Calculated properties

Formula & Space group & Method & Result \\
\hline
cubic CsMgF₃ & Pm3̄m & DD-r2SCANH with spin-orbit coupling & calculated band gap E_g 11.8 eV \\
hexagonal NaBaSb & P6₃/mmc & r2SCAN+rVV10 & formation enthalpy -1.0 eV per atom \\
rhombohedral Bi₂In₂Te₂Se₃ & R3̄m & HSE06 with spin-orbit coupling & HSE06 band gap including spin–orbit coupling 0.21 eV; signed inversion gap at the HSE06 level (positive if normal, negative if inverted) -0.40 eV; topological energy gap from the HSE06 hybrid functional 0.21 eV \\
cubic Zn₃BeTe₄ & P4̄3m & r2SCAN+rVV10 & V/N 27 Å3/atom \\
monoclinic GaSnSbO₆ & Cm & DFT (r2SCAN) & electron effective mass m* 0.29 mₑ \\
trigonal SrOs₂O₆ & P3̄1m & DFT (r2SCAN) & calculated minimum direct energy gap 1.17 eV \\
orthorhombic K₂PdAs & Cmcm & r2SCAN+rVV10 & formation enthalpy -0.5 eV per atom \\
tetragonal Mg₄ZnO₅ & I4/mmm & DFT (r2SCAN) & formation enthalpy -2.7 eV per atom \\